B2 IrAl, (110) in-plane biaxial strain of +1.5% by HSE06 hybrid DFT -> V/N 13.5 Å³/atom
Cu$_2$InBTeSe$_3$ (P1) by r2SCAN meta-GGA -> V/N 21.9 Å³/atom